Simulation summary

We ran DFT (r2SCAN) on YNiIn (P-62m) and found that its elastic constant C11 is 128 GPa, its elastic constant C12 is 72.4 GPa, its elastic constant C13 is 81.7 GPa, its elastic constant C33 is 111 GPa and its elastic constant C44 is 54.1 GPa.

We ran r²SCAN+rVV10 on Sn6TeSe2S3 (C2/m) and found that its elastic constant C11 is 81.3 GPa, its elastic constant C12 is 18.9 GPa, its elastic constant C13 is 17.4 GPa, its elastic constant C22 is 74.5 GPa, its elastic constant C23 is 40.2 GPa and its elastic constant C33 is 53.1 GPa.

When BaSr2SnO5 (Immm) is calculated with DFT (r2SCAN), the elastic constant C11 is 213 GPa, the elastic constant C12 is 44.6 GPa, the elastic constant C13 is 71.2 GPa, the elastic constant C22 is 200 GPa, the elastic constant C23 is 58.1 GPa and the elastic constant C33 is 226 GPa.

We ran DFT (r2SCAN) on Pd7SnSb2As2 (I4/mmm) and found that its Bader partial charge averaged over Pd sites is -0.28 e, its Bader partial charge averaged over Sn sites is 0.84 e, its Bader partial charge averaged over Sb sites is 0.42 e and its Bader partial charge averaged over As sites is 0.14 e.

When Sr3Co(CN)3 (P6_3/m) is calculated with DFT (r2SCAN), the electron eff. mass (ab plane) is 0.82 m₀ and the electron effective mass along c is 1.3 m₀.

When Cs3UF8 (P63mc) is calculated with r²SCAN+U, the V_zz at the Cs nucleus is -6.19 ×10²¹ V/m², the electric field gradient asymmetry η at the cesium nucleus is 0.00, the modulus of the cesium nuclear quadrupole coupling e²Qq/h is 0.514 MHz and the highest NQR transition frequency for Cs is 0.110 MHz.

When TiGeMoO6 (P-31c) is calculated with r²SCAN+U, the largest local spin moment inside an integration sphere is 1.19 Bohr magnetons and the E(best non-AM order) − E(best AM order) is -4.8 meV per magnetic atom.

We ran DFT (r2SCAN) on La3CoIn (P1) and found that its plasma frequency ω_p is 1.64 eV, its RMS Fermi velocity is 1.94 ×10⁵ m/s, its ρλ is 37.9 ×10⁻¹⁶ Ω m², its smallest principal plasma frequency is 1.41 eV, its plasma frequency along the direction where it is highest is 1.87 eV and its ρλ product along the best axis is 30.6 ×10⁻¹⁶ Ω m².

When Th3Tl5 (Cmcm) is calculated with DFT (r2SCAN), the bulk modulus B_0 is 76 GPa.

We ran DFT (r2SCAN) on ScCr2B6 (P6/mmm) and found that its C_abs/V of a small sphere in water (400–700 nm) is 15 μm²/μm³ and its C_abs/V of a small sphere in water (700–1350 nm) is 4.7 μm²/μm³.

We ran DFT (r2SCAN) on Ti4Ir2N (Fd-3m) and found that its formation enthalpy is -1.2 eV atom⁻¹.

When Ni7Ge3 (C2/m) is calculated with DFT (r2SCAN), the bulk resistivity times mean free path along the axis where the product is largest is 19.0 ×10⁻¹⁶ Ω m².

We ran r²SCAN+rVV10 on SeS (P1) and found that its formation enthalpy is 0.0 eV atom⁻¹.

When Pd(IO3)2 (Pbca) is calculated with r²SCAN+rVV10, the formation enthalpy is -0.4 eV atom⁻¹.

When Y2Zr2N3 (C2/m) is calculated with DFT (r2SCAN), the lightness (L*) is 69, the redness (a*) is -2, the CIE 1976 b* coordinate is 2 and the chroma (C*_ab) is 3.

When HoRhSn (P-62m) is calculated with DFT (r2SCAN) (remark: metallic, and in good metals electrons carry most of the heat), the bulk-to-shear modulus ratio is 2.53, the compressional wave velocity is 4.19 km/s, the shear sound velocity is 2.13 km/s, the average elastic wave velocity v_m is 2.39 km/s, the T_Debye is 260 K and the lower limit of lattice thermal conductivity is 0.63 W/mK.